Simulation summary

Q: What does rVV10 give for C₁₄H₁₀Cl₄FeO₂S₇ [P-1, No. 2] (remark: without LO-TO splitting)?
A: The maximum zone-center phonon frequency (no LO-TO splitting) is 3095 cm^-1.

Task: estimate the DD-PBE0 result for Cd₃HgS₄ [Amm2, No. 38] ((010) biaxial strain, ε = -1.5%).
Answer: strong-absorption onset (α = 10 μm⁻¹) 2.993 eV, reflectivity at 589 nm 20.23 %, index of refraction at 589 nm 2.590, k at 589 nm 0.318, index of refraction at 193 nm 2.312 and k at 193 nm 1.335

Q: What does optB88-vdW give for CsPo [Pbam, No. 55] ((001) biaxial strain, ε = +1%)?
A: The electron effective mass m* is 0.68 m0.

Task: estimate the OFR2 result for GaHgLa [P6₃/mmc, No. 194].
Answer: density of states within about 0.2 eV of the Fermi energy 0.695 states/eV per atom

Q: What does revM06 give for Pb₄S₃Te [C2/m, No. 12] (uniaxially strained by +1.5% along [100])?
A: The calculated electronic band gap is 2.14 eV.

Q: What does DSH give for C₁₄H₁₀N₄O₄ [P-1, No. 2]?
A: The calculated electronic band gap is 6.56 eV.

Q: What does PBEsol give for Lu2NBi [P4/nmm]?
A: The ΔHf is -1.30 eV/atom.

Q: What does PBEsol give for Y4CdAuZn2 [Pmm2] (+0.75% biaxial strain in the (100) plane)?
A: The density of states within about 0.2 eV of the Fermi energy is 0.903 states/eV per atom, the E_strained − E_unstrained is 0.650 meV/atom and the ⟨σ∥⟩ (tension positive) is 0.663 GPa.

Q: What does SevenNet-0 (machine-learned potential) give for BaLa₄Y₄ [I4/mmm, No. 139] (constrained to the BaEu₄Y₄ lattice)?
A: The elastic stiffness constant C44 is 5.30 GPa, the Hill-averaged Poisson ratio is 0.397, the longitudinal sound speed in the polycrystalline material is 2.529 km s⁻¹, the isotropic aggregate VS is 1.047 km s⁻¹ and the elastic Debye temperature θD is 104.2 K.

Task: estimate the HSE06 result for AlMo₈NiTi₂ [P-1, No. 2].
Answer: calculated electronic band gap 0.00 eV

Q: What does BLYP+U give for F₃HgNa [R3c, No. 161]?
A: The electron effective mass m* is 0.50 m0.

Task: estimate the SevenNet-l3i5 (machine-learned potential) result for TaZn2 [Fd-3m].
Answer: longitudinal sound speed in the polycrystalline material 4.344 km s⁻¹, isotropic aggregate VS 2.182 km s⁻¹ and elastic Debye temperature θD 295.3 K

Task: estimate the r2SCAN result for GaAl4B3As8 [Cm] (on the lattice of GaAl4B3P8).
Answer: mean nearest-neighbour distance 2.138 angstrom and mean distance between the As site and its first-shell neighbors 2.177 angstrom

Q: What does PBEsol give for AlLa₄NO₈Si [P2₁/c, No. 14]?
A: The volume per atom is 15.4 Å³/atom.

Q: What does SOGGA give for Hg₅S₂Se₂Te [C2/m, No. 12]?
A: The calculated electronic band gap is 0.00 eV.

Task: estimate the r²SCAN+rVV10+SOC result for BiLiO₆Sc₂ [R3, No. 146] ((0001) biaxial strain, ε = -1.5%).
Answer: E_strained − E_unstrained 4.600 meV/atom and ⟨σ∥⟩ (tension positive) -4.235 GPa